Simulation summary

r2SCAN with a full core hole predicts that an O atom (neighbours Ga at 1.87 Å (which has 4 O), Ga at 1.88 Å (5 O), In at 2.22 Å (6 O), Zn at 2.37 Å (4 O)) in reduced-density amorphous InGaZnO$_4$ (ρ = 5.24 g cm⁻³) (defect-free, melt-quenched sample 6, broadened by 1 eV, energy scale aligned to the experimental peak of ZnO) (remark: such values missed their lab check; a learned potential made the glass) has an oxygen K-edge XAS onset (0.25 Mb cross-section threshold) of 532.56 eV, a center of gravity of the O K-edge absorption from 528 to 548 eV of 538.43 eV, an O K-edge XANES peak energy (peak 1 of 3) of 534.2 eV, a position of the 2nd of 3 oxygen K-edge absorption peaks of 535.8 eV and an E$_{peak}$ (O K-edge absorption, peak 3 of 3) of 538.0 eV. r2SCAN with half a core hole predicts that an O atom (neighbours Ga at 1.98 Å (which has 5 O), Zn at 2.04 Å (4 O), In at 2.09 Å (5 O), In at 2.21 Å (6 O)) in amorphous In-Ga-Zn oxide (In:Ga:Zn = 2:3:1) (defect-free, quenched sample 8, 1 eV broadening, energy scale calibrated to ZnO's measured peak) (remark: such values missed their lab check; a learned potential made the glass) has an oxygen K-edge XAS onset (0.25 Mb cross-section threshold) of 531.37 eV, a center of gravity of the O K-edge absorption from 528 to 548 eV of 539.25 eV, an O K-edge XANES peak energy (peak 1 of 2) of 534.5 eV and a position of the 2nd of 2 oxygen K-edge absorption peaks of 540.3 eV. r2SCAN with half a core hole predicts that an O atom (neighbours Ga at 1.86 Å (which has 4 O), Ga at 1.90 Å (4 O), Ga at 1.92 Å (4 O); 3.82 Å from the defect) at an O vacancy (charge +2; the missing O was bonded to 1 In and 2 Ga; nearest metals In at 1.9 Å, Ga at 2.0 Å, Ga at 2.6 Å, Ga at 2.7 Å and In at 3.3 Å) in amorphous ternary oxide containing indium and gallium in a mole ratio of 1 to 5 (1 eV smearing, energy calibration from the experimental ZnO peak position) (remark: such values missed their lab check; a learned potential made the glass; includes a lasting rearrangement of the glass) has an oxygen K-edge XAS onset (0.25 Mb cross-section threshold) of 533.64 eV, a center of gravity of the O K-edge absorption from 528 to 548 eV of 539.19 eV, an O K-edge XANES peak energy (peak 1 of 3) of 536.7 eV, a position of the 2nd of 3 oxygen K-edge absorption peaks of 539.0 eV and an E$_{peak}$ (O K-edge absorption, peak 3 of 3) of 546.6 eV. r2SCAN with half a core hole gives an O atom (neighbours Zn at 1.99 Å (which has 4 O), In at 2.15 Å (5 O), In at 2.15 Å (5 O), In at 2.17 Å (6 O); 2.56 Å from the defect) at an O vacancy (charge 0; the missing O was bonded to 4 In; nearest metals In at 1.8 Å, In at 2.1 Å, In at 2.4 Å, In at 2.6 Å and In at 3.8 Å) in amorphous InGaZnO_x (In/Ga/Zn molar ratio 3/1/1) (1 eV smearing, energy calibration from the experimental ZnO peak position) (remark: such values missed their lab check; a learned potential made the glass) an oxygen K-edge XAS onset (0.25 Mb cross-section threshold) of 531.10 eV, a center of gravity of the O K-edge absorption from 528 to 548 eV of 538.53 eV, an O K-edge XANES peak energy (peak 1 of 2) of 533.8 eV and a position of the 2nd of 2 oxygen K-edge absorption peaks of 537.7 eV. r2SCAN with a full core hole predicts that an O atom (neighbours Ga at 1.93 Å (which has 4 O), In at 2.04 Å (4 O), In at 2.20 Å (5 O), In at 2.50 Å (5 O); 2.03 Å from the defect) at an O vacancy (charge +2; the missing O was bonded to 1 In, 1 Ga and 1 Zn; nearest metals Ga at 2.1 Å, Zn at 2.1 Å, In at 2.2 Å, Ga at 3.1 Å and Ga at 3.3 Å) in amorphous InGaZnO_x (In/Ga/Zn molar ratio 3/2/1) (1 eV smearing, energy calibration from the experimental ZnO peak position) (remark: such values missed their lab check; a learned potential made the glass) has an oxygen K-edge XAS onset (0.25 Mb cross-section threshold) of 532.05 eV, a center of gravity of the O K-edge absorption from 528 to 548 eV of 538.60 eV, an O K-edge XANES peak energy (peak 1 of 2) of 533.5 eV and a position of the 2nd of 2 oxygen K-edge absorption peaks of 537.5 eV. LAK with a full core hole on r2SCAN geometries gives an O atom (neighbours In at 2.05 Å (which has 4 O), In at 2.16 Å (6 O), In at 2.38 Å (6 O), In at 2.41 Å (6 O); 1.82 Å from the defect) at an O vacancy (charge +2; the missing O was bonded to 3 In; nearest metals In at 2.2 Å, In at 2.4 Å, In at 2.6 Å, In at 3.2 Å and Zn at 3.3 Å) in amorphous ternary oxide containing indium and zinc in a mole ratio of 2 to 1 (1 eV smearing, energy calibration from the experimental ZnO peak position) (remark: such values missed their lab check; a learned potential made the glass) an oxygen K-edge XAS onset (0.25 Mb cross-section threshold) of 531.11 eV, a center of gravity of the O K-edge absorption from 528 to 548 eV of 538.10 eV, an O K-edge XANES peak energy (peak 1 of 2) of 533.5 eV and a position of the 2nd of 2 oxygen K-edge absorption peaks of 537.3 eV. r2SCAN with half a core hole gives an O atom (neighbours Ga at 1.83 Å (which has 4 O), Ga at 1.85 Å (4 O), Zn at 2.05 Å (4 O)) in amorphous ternary oxide containing gallium and zinc in a mole ratio of 1 to 1 (defect-free, melt-quenched sample 3, broadened by 1 eV, energy scale aligned to the experimental peak of ZnO) (remark: such values missed their lab check; a learned potential made the glass) an oxygen K-edge XAS onset (0.25 Mb cross-section threshold) of 532.81 eV, a center of gravity of the O K-edge absorption from 528 to 548 eV of 539.18 eV, an O K-edge XANES peak energy (peak 1 of 2) of 536.1 eV and a position of the 2nd of 2 oxygen K-edge absorption peaks of 538.0 eV. r2SCAN with half a core hole predicts that an O atom (neighbours Ga at 1.85 Å (which has 4 O), Ga at 1.92 Å (4 O), In at 2.11 Å (5 O); 2.26 Å from the defect) at an O vacancy (charge +2; the missing O was bonded to 1 In and 2 Ga; nearest metals Ga at 2.0 Å, Ga at 2.3 Å, In at 2.5 Å, Ga at 2.9 Å and Ga at 3.1 Å) in amorphous ternary oxide containing indium and gallium in a mole ratio of 1 to 2 (1 eV smearing, energy calibration from the experimental ZnO peak position) (remark: such values missed their lab check; a learned potential made the glass) has an oxygen K-edge XAS onset (0.25 Mb cross-section threshold) of 532.38 eV, a center of gravity of the O K-edge absorption from 528 to 548 eV of 538.89 eV, an O K-edge XANES peak energy (peak 1 of 2) of 535.8 eV and a position of the 2nd of 2 oxygen K-edge absorption peaks of 538.7 eV.